Computed values

1. single Ru adatom on fcc Co(100): RPBE d(ad–Co), shortest, most stable site 2.43 angstrom, vertical adatom height in the most favourable adsorption site, referenced to the clean surface's outermost atom 1.65 angstrom, Bader charge in the most favourable adsorption site -0.22 e, adatom local spin magnetic moment, magnitude, by Hirshfeld analysis at the energetically most favorable site 1.92 μ_B
2. single Co adatom on 1 ML pseudomorphic Co/Cu(100): DFT (PBEsol) (remark: the added element's arrangement is assumed) d(ad–Co), shortest, most stable site 2.26 angstrom, vertical adatom height in the most favourable adsorption site, referenced to the clean surface's outermost atom 1.19 angstrom, Bader charge in the most favourable adsorption site -0.03 e, adatom local spin magnetic moment, magnitude, by Hirshfeld analysis at the energetically most favorable site 2.03 μ_B